Calculated properties

HSE12s+SOC run on Al6N4PSb [Cm], V_{N}⁰ (site 3 of 4), 24 atoms/cell finished: density of states within about 0.4 eV of the Fermi level = 0.100 states/eV per atom
r²SCAN run on V6MoFe [Pm-3], v_{Fe}⁰, 32 atoms/cell finished: density of states within about 0.4 eV of the Fermi level = 1.144 states/eV per atom
HSE03 run on Ca2PtAuN [P4/mmm], S_{N}, 1 out of 8 finished: density of states within about 0.4 eV of the Fermi level = 0.350 states/eV per atom
HSE run on KBaTa2O6 [I4/mmm] finished: density of states within about 0.4 eV of the Fermi level = 0.154 states/eV per atom
GGA-PBEsol run on Ta3Nb4Fe [P4/mmm], Mo_{Nb} (14-fold site), 1 out of 16 finished: density of states within about 0.4 eV of the Fermi level = 1.081 states/eV per atom, spin polarisation near the Fermi level = 4.40 %, net spin moment of the cell = 2.296 μB, largest spin moment on one atom = 1.131 μB
HSE run on 211 MAX phase Ti2AlC, Ir_{Al}, 1 out of 8 finished: density of states within about 0.4 eV of the Fermi level = 0.376 states/eV per atom
HSE run on ZrTiMoPd [F-43m] finished: density of states within about 0.4 eV of the Fermi level = 0.418 states/eV per atom
r²SCAN run on Ir4Ni [R-3m] finished: density of states within about 0.4 eV of the Fermi level = 1.081 states/eV per atom
HSE run on Ba3ZnInGe2 [C2/c] finished: density of states within about 0.4 eV of the Fermi level = 0.440 states/eV per atom
GGA-PBEsol run on MgPd3P [P-1], neutral P-on-Pd antisite (site 1 of 3), 30-atom cell finished: density of states within about 0.4 eV of the Fermi level = 0.389 states/eV per atom
GGA-PBEsol run on Mn2Fe3Ni3 [P4mm] (remark: doubtful) finished: density of states within about 0.4 eV of the Fermi level = 1.066 states/eV per atom, spin polarisation near the Fermi level = 32.19 %
r²SCAN-L run on Pd5SnSi [P4/mmm] finished: density of states within about 0.4 eV of the Fermi level = 0.211 states/eV per atom
vdW-DF-cx run on MgCu2-type ScNi2, Zn_{Ni}, doped with 25% zinc finished: density of states within about 0.4 eV of the Fermi level = 0.679 states/eV per atom
HSEsol run on La2NiZn3 [Pmm2], Cd_{Zn} (next to 1 Ni and 2 Zn), 1 out of 12 finished: density of states within about 0.4 eV of the Fermi level = 0.599 states/eV per atom
SOGGA11 run on SnSi5CGe5 [Pmm2], V_{Sn}⁰, 48 atoms/cell finished: density of states within about 0.4 eV of the Fermi level = 0.144 states/eV per atom
AM05 run on Fe3Co3Ni2 [Fmmm] finished: density of states within about 0.4 eV of the Fermi level = 1.093 states/eV per atom, spin polarisation near the Fermi level = -31.60 %, largest spin moment on one atom = 2.553 μB